formula, space group, system, theory, remark, result
4H-SiC, P63mc, "O on C's site next to interstitial F, in its lowest form at each charge", DD-r2SCAN, not checked against measurements, lowest eigenvalue of the elastic dipole tensor in charge state 0 (positive for lattice expansion) 6.9 eV; middle principal value of the elastic dipole tensor Pij at q = 0 (positive = expands the crystal) 16.4 eV; largest principal value of the elastic dipole tensor in charge state 0 (positive for lattice expansion) 24.9 eV
polar orthorhombic HfO2, Pca21, "Vac_Hf–Vac_O pair, most stable configuration of each charge state", HSE, not checked against measurements, "lowest principal value of the elastic dipole tensor for q = -2, EF = E_VBM (positive = expansive) 2.3 eV; P2 (principal elastic dipole components ordered P1 ≤ P2 ≤ P3, positive = expansive), q = -2, EF = E_VBM 8.5 eV; largest principal value of the elastic dipole tensor in charge state -2 with the Fermi level at the VBM (positive for lattice expansion) 15.5 eV"